Simulation summary

1. ZnS2 (space group Pa-3), (001) surface, 12.0 Å film: PW91 γ$_{surf}$ 0.30 J m-2
2. HfO$_4$Ti(100) (space group No. 12), 5.0 Å film: RPBE (remark: doubtful: it includes the strain energy of another functional's geometry) γ$_{surf}$ 0.80 J m-2
3. In$_4$Te$_3$(10-11) (space group No. 166), 7.4 Å film: PET-OMAD-S (machine-learned potential) γ$_{surf}$ 0.38 J m-2
4. CuSi$_2$Zr(100) (space group No. 129), 5.5 Å film: RPBE (remark: doubtful: it includes the strain energy of another functional's geometry) γ$_{surf}$ 1.75 J m-2
5. B33 ZrNi (space group Cmcm), (001) surface, 10.2 Å film: PW91 γ$_{surf}$ 2.08 J m-2
6. pyrite-type RhSe$_2$(001), 6.1 Å film: PET-OMAD-S (machine-learned potential) γ$_{surf}$ 0.54 J m-2
7. MoSi$_4$W(100) (space group No. 65), 6.7 Å film: DFT (LDA) γ$_{surf}$ 2.56 J m-2
8. CGe$_2$Si(11-20) (space group No. 156), 9.0 Å film: DFT-PBE γ$_{surf}$ 0.58 J m-2